NaO2Cl (space group C2/c), under uniaxial strain of +1% in the [001] direction, other dimensions fixed / DFT (PBEsol) (remark: without LO-TO splitting) / top optical phonon: 834 cm-1
Mo3W5 (space group I-4m2), on the lattice of Nb3W5 / BEEF-vdW / density of states within about 0.2 eV of the Fermi level: 0.541 states/eV per atom